First-principles data

| crystal | space group | case | measured | theory | remark | result |
|---|---|---|---|---|---|---|
| CNTi3W | Imm2, no. 44 | - | - | HISS | - | density of states within about 0.2 eV of the Fermi level 0.264 states/eV per atom |
| CoInPt2 | P4/mmm, no. 123 | - | - | hybrid DFT (HSE06) | - | bulk modulus 179 GPa |
| MoPd | Pmma, no. 51 | - | - | DFT-PBEsol | without LO-TO splitting | highest zone-center phonon 220 cm⁻¹ |
| AsKOSr2 | P4/mmm, no. 123 | - | - | DFT (LDA) | - | formation energy -1.65 eV per atom |
| ordered Cd0.8Zn0.2S | I-4m2, no. 119 | - | - | DFT (r2SCAN) | - | lowest optical phonon at the zone centre (negative if imaginary) 42.16 cm⁻¹; mean lattice thermal conductivity at 300 K 8.604 W/(m K); lattice thermal conductivity across the c axis at 300 K 9.383 W/(m K); mean lattice thermal conductivity at 300 K with a single isotope of each element 8.922 W/(m K) |
| alpha-ThSi2-type lanthanum digermanide | I41/amd, no. 141 | - | - | DFT (r2SCAN) | without LO-TO splitting | highest zone-center phonon 202 cm⁻¹ |
| cubic cadmium(II) telluride | - | - | electron mass = 0.11 m_e (zincblende, 300 K) | SCAN | - | electron effective mass 0.08 electron masses |
| Ge4Pb5Si3 | P3m1, no. 156 | in the Sn5Ge4Si3 lattice | - | DFT (r2SCAN) | - | density of states within about 0.4 eV of the Fermi level 0.226 states/eV per atom |
| Cu4GaSc | F-43m, no. 216 | - | - | PET-OMAD-S (machine-learned potential) | - | lowest optical phonon at the zone centre (negative if imaginary) 70.86 cm⁻¹ |
| Ca3Sc2O6 | I4/mmm | at 6 GPa | - | DFT-PBEsol | - | volume 12.9 Å³ per atom |
| 1T-zirconium disulphide | - | - | a = 3.66, c = 5.85 Å (C6 (CdI2 type), 298 K), density = 3.82 g/cm³ (pycnometry) | r2SCAN+D3(BJ) | - | lattice constant a 3.669 Å; lattice constant c 5.839 Å; density 3.788 g/cm³; mean distance to the nearest neighbour 2.562 Å; mean distance from Zr to its 6 nearest neighbours 2.562 Å |
| CuAu-ordered Ga0.5Al0.5N | - | at 12 gigapascals | - | PET-OMAD-S (machine-learned potential) | - | mean lattice thermal conductivity at 300 K 180.0 W/(m K); lattice thermal conductivity across the c axis at 300 K 198.5 W/(m K); lattice thermal conductivity along the c axis at 300 K 143.0 W/(m K); mean lattice thermal conductivity at 300 K with a single isotope of each element 199.7 W/(m K) |
| CaLaAgCu | F-43m | - | - | DFT (LDA) | - | volume 22.9 Å³ per atom |
| zirconium triselenide | P21/m, no. 11 | -3% (001) biaxial strain | - | vdW-DF-cx | - | density of states within about 0.2 eV of the Fermi level 0.120 states/eV per atom |
| ordered FrTlI1.5Br0.5 | Pm, no. 6 | - | - | DFT (r2SCAN) | - | volume 50.3 Å³ per atom |
| CN3Ta2V2 | P3m1, no. 156 | - | - | MACE-MPA-0 (machine-learned potential) | - | elastic constant C44 43.21 GPa; Poisson's ratio (Hill average) 0.360; longitudinal speed of sound in a polycrystal 6.304 km/s; transverse speed of sound in a polycrystal 2.950 km/s; elastic Debye temperature 459.2 K |